Computed values

formula & system & method & remark & calculated smallest direct gap [eV] \\
\hline
Cd$_{2}$AsI & free-standing 2D crystal, bilayer, one layer rotated by 180°, I directly above As & revPBE+D3(BJ)+SOC & doubtful: the gap is so narrow that the bands may be crossed or inverted & 0.082 \\
InS (indium monosulfide) & free-standing 2D crystal, bilayer, 0° twist, S atop S & PBE+D3(BJ) & - & 1.572 \\
PbBi2Te4 & sheet & LDA & - & 1.188 \\
GeSe (germanium selenide) & free-standing 2D crystal, 2L, parallel, top-layer Ge over bottom-layer Se & PBE+SOC & - & 1.986 \\
BiSbSTe$_{2}$ & free-standing 2D crystal, bilayer, one layer rotated by 180°, Te directly above Sb & HSE06@PBE & - & 0.934 \\
PtS$_{2}$ (platinum disulfide) & free-standing 2D crystal, 2L, parallel, top-layer S over bottom-layer Pt & MS2 & - & 1.716 \\
Sb$_{2}$Se$_{2}$Te & free-standing 2D crystal, bilayer, 180° twist, Se on top of Se & r²SCAN+D4 & - & 0.510 \\
GaInSSe & free-standing 2D crystal, 2L, θ = 0°, Se-over-hollow registry & HSE06@PBE & - & 1.950 \\
Bi$_{2}$Se$_{3}$ (bismuth selenide) & free-standing 2D crystal & HSE06 & - & 1.801 \\
CdCl$_{2}$ (cadmium chloride) & free-standing 2D crystal & HSE03 & - & 5.135 \\
BN (boron nitride) & free-standing 2D crystal, bilayer, one layer rotated by 180°, N directly above B & HSE06 & doubtful: the step to a band edge, which was taken from another method's bands, may not hold here & 6.091 \\
SnS2 & sheet & HSE06+D3(BJ) & - & 2.724 \\
GeBiSbTe4 & sheet & HSE06 & - & 0.821 \\
GaS & sheet, two layers, turned 180°, S over a hollow & PBE+D3(BJ) & - & 2.135 \\
PbBr2 & sheet, two layers, parallel, Br over a deeper Br & PBEsol & - & 2.676 \\
GaInSe$_{2}$ & free-standing 2D crystal & HSEsol & - & 2.425 \\
In2SeS & sheet & HSE06@PBE & - & 2.531 \\
WSeTe & free-standing 2D crystal, double layer, 180° relative rotation, Te facing a hollow of the other layer & HSE06@PBE & - & 1.557 \\
MoSeTe & free-standing 2D crystal, 2L, parallel, top-layer Te over bottom-layer Mo & r2SCAN & - & 0.745 \\
WSe$_{2}$ (tungsten diselenide) & free-standing 2D crystal, bilayer, 180° twist, Se on top of Se & rev-vdW-DF2 & - & 1.627 \\
WSTe & free-standing 2D crystal, bilayer, one layer rotated by 180°, S directly above Te & HSE06 & - & 0.989 \\
PtO$_{2}$ (platinum dioxide) & free-standing 2D crystal, bilayer, 0° twist, O over deeper-lying O & rSCAN & - & 2.332 \\
CuI & sheet, two layers, turned 180°, I over I & PBE+D3(BJ) & - & 1.865 \\
SbBiSeTe$_{2}$ & free-standing 2D crystal & HSE06 & - & 1.452 \\